First-principles data

Crystal	Space group	System	Functional	Remark	Result
CdHgPCl	R3m	-	PBE+D3(BJ)	-	bulk modulus K 30 GPa
YSc2In2N5	R3m	Y_{In}^0 center (site 1 of 2), 30 atoms/cell	HSEsol	-	calculated largest energy gap near the Fermi level 2.171 eV; calculated E_gap (HOMO-LUMO) 2.171 eV
LiCo2	P63/mmc	-	AM05	-	density of states within about 0.4 eV of the Fermi energy 1.022 states/eV per atom; spin polarization P close to the Fermi level -57.16 %; highest spin moment of any atom 1.574 Bohr magnetons
In2GaP2As	Imm2	-	DFT (LDA)	-	cell length a 4.072 angstrom; unit-cell edge length b 12.17 angstrom; c-axis lattice parameter 5.765 angstrom
AgInS2	Fdd2	Hg_{Ag} center, (110)-oriented, in-plane biaxial strain of -1%, 1 of 8 sites doped	DFT-PBEsol	-	substitution energy 0.73 eV
InGaSe2	P3m1	freestanding sheet, 1 monolayer	DFT (LDA)	-	cleavage energy 0.16 J/m²
HfZrTi2Si8	Cm	Hf_{i}^0 center, 24 atoms/cell	r2SCAN+SOC	doubtful: a label or description may not fit the structure that was computed	density of states within about 0.4 eV of the Fermi energy 0.412 states/eV per atom
hcp Fe	P6_3/mmc	(0001) facet, film thickness 5.7 Å	DFT (LDA)	doubtful	mean NN distance 2.305 angstrom; film thickness (nucleus to nucleus) 3.679 angstrom; shortest interatomic distance 2.305 angstrom
AlB2N2P	Imm2	-	DFT-PBEsol	-	density of states within about 0.4 eV of the Fermi energy 0.181 states/eV per atom
beta-ZrNCl	-	freestanding sheet, 1 monolayer	r2SCAN+rVV10	-	electron affinity χ 4.74 eV
LiNbO3-type MnSnO3	-	-	DFT-PBE	not the ground state	mass density 6.020 g/cm3; mean NN distance 2.086 angstrom; cell length a 5.440 angstrom; c-axis lattice parameter 14.31 angstrom; average nearest-neighbor distance around Sn (CN = 6) 2.121 angstrom
ZrTa2C3	P-3m1	(10-10) facet, film thickness 11.0 Å	DFT-PBE	-	work function φ 4.53 eV